According to r2SCAN meta-GGA, Ir2NiF9(10-10) surface (space group P321) (NiF-terminated, with F beneath and, on the other side, F-terminated, with F and IrF2 beneath) has a surface energy γ̄ (mean of top and bottom surfaces) of 0.73 J m⁻² and a tensile surface stress averaged over both faces and all in-plane directions of -0.4 N/m. At the r²SCAN+rVV10 level, Cd2Ba5Sb4O2(010) surface (space group C2/m) (Cd2Ba5Sb4O2-terminated, with Cd2Ba5Sb4O2 beneath) shows a surface energy per unit area of 0.72 J m⁻². According to r²SCAN+U, double perovskite IrNiLa2O6 has an atomic volume of 12.4 Å³/atom. At the r2SCAN meta-GGA level, AgHf(100) surface (space group P4/nmm) (terminated by a half layer of AgHf, with AgHf beneath) shows an outward relaxation of surface Ag atoms relative to the slab center of -0.05 Å and an outward relaxation of surface Hf atoms relative to the slab center of -0.22 Å. According to HSE06 hybrid DFT, the tellurium–vacancy pair moving on the silicon sublattice in Si (space group Fd-3m) (diamond-cubic, q=0, unpaired electrons: 2) (remark: If the spin changes on the way, to 0 unpaired electrons, the barrier in r2SCAN could be as low as 1.95 eV; If the spin changes on the way, to 0 unpaired electrons, the barrier in HSE06 could be as low as 1.97 eV) has a 3D migration energy barrier Em of 2.17 eV and a highest TS energy among impurity hops of 0.61 eV. According to r2SCAN meta-GGA, InCo2Zr2(201) surface (space group P4/mbm) (Co-terminated, with Zr beneath) has an average surface stress (fxx + fyy)/2 (positive in tension) of 1.6 N/m. According to r2SCAN meta-GGA, a nitrogen–vacancy defect pair (N_O–V_O) in rock-salt MgO (remark: N_O–v_O(+5) may not be converged) has a (2+/5+) charge transition level above the VBM of -0.82 eV. According to r²SCAN+rVV10, a random substitutional alloy of GaSb1−xAsx (x = 0.378) (space group F-43m) has a mean first-shell distance R for Ga–Sb pairs of 2.62 Å and a mean first-shell distance R for Ga–As pairs of 2.48 Å. At the r²SCAN with HSE06 band edges level, Si on N's site in MgCN2 (space group P63/mmc) (remark: further charges may be stable) shows a FWHM at 300 K of the luminescence from electron capture by a centre of charge 0 of 0.65 eV. According to HSE06 hybrid DFT, a random substitutional alloy of CuxAg1−xAlTe2 (x = 0.5) (space group I-42d) has a theoretical band gap of 2.15 eV. According to r2SCAN meta-GGA, Al2Sr3Ge4(001) surface (space group C2/m) (Ge-terminated, with Al beneath) has an outward relaxation of surface Ge atoms relative to the slab center of 0.02 Å. According to r²SCAN+rVV10 on a learned potential's paths, selenium interstitial migration in ordered MgTe0.2Se0.8 (space group I-4m2) (path: the easiest that leads in all three directions) has an energy barrier for 3D migration of 0.74 eV. At the r²SCAN+rVV10 level, NaP15(1-11) surface (space group P-1) (terminated by 3 P, with 3 P and 3 P beneath) shows a theoretical Eg,surf of 1.42 eV. According to r2SCAN meta-GGA, the (0001) surface of SrNb2O3(PO4)2 (space group R-3m) (ending in half a plane of Sr over O) has an average surface stress (fxx + fyy)/2 (positive in tension) of -0.2 N/m. At the r2SCAN meta-GGA level, Cr3GeC(010) surface (space group Cmcm) (Ge-terminated, with 2 Cr beneath) shows an average surface stress (fxx + fyy)/2 (positive in tension) of -0.6 N/m. According to HSE06 hybrid DFT, double perovskite InBa2SbO6(100) surface (O-terminated, with 2 Ba beneath, from the bulk band edges) has an electron affinity of 2.30 eV. At the r2SCAN meta-GGA level, the (110) surface of PdAu4 (space group C2/m) (ending in Au over Au and Pd) shows an average surface stress (fxx + fyy)/2 (positive in tension) of 1.5 N/m. According to r2SCAN meta-GGA, Be2Mn(10-11) surface (space group P63/mmc) (terminated by a half layer of Mn, with MnBe beneath) has an E_vac − EF of 4.44 eV. At the HSE06 hybrid DFT level, PbSe(001) surface (space group Cmcm) (PbSe-terminated, with PbSe beneath, from the bulk band edges) shows an ionization potential of 5.02 eV. According to HSE06 hybrid DFT, FeCaO2Cl(001) surface (space group C2/m) (Cl-terminated, with Ca beneath, from the bulk band edges) has an ionization potential of 6.92 eV. According to r²SCAN with HSE06 band edges, a vacancy on the yttrium sublattice in YSr2SbO6 (space group P21/c) (in the growth that favours it most) has a formation energy (charge +3, Fermi level at VBM) of 1.64 eV, a formation energy (charge +2, Fermi level at VBM) of 2.76 eV, a formation energy (charge +1, Fermi level at VBM) of 3.75 eV, a formation energy (charge 0, Fermi level at VBM) of 5.07 eV, a formation energy (charge -2, Fermi level at VBM) of 7.76 eV and a formation energy (charge -3, Fermi level at VBM) of 9.56 eV. At the r²SCAN+rVV10 level, the (310) surface of Ca3AsBr3 (space group Pm-3m) (ending in Br (out of CaAsBr) over half a plane of Ca2Br2, Br (out of CaAsBr) and Ca2Br2, from the bulk band edges) shows an ionization potential of 4.83 eV. At the r2SCAN meta-GGA level, Ni16V6Si7 G-phase(110) surface (V2Ni8Si3-terminated, with 2 Ni beneath) shows an E_vac − EF of 4.71 eV. According to r²SCAN+rVV10 with HSE06 band edges, a vacancy on the oxygen sublattice in Bi6TeO12 (space group R-3) (site 18f at 0.04 0.2 0.39) (remark: further charges may be stable) has a (0/2+) charge transition level above the VBM of 2.06 eV and a (0/2+) charge transition level below the CBM of 1.46 eV.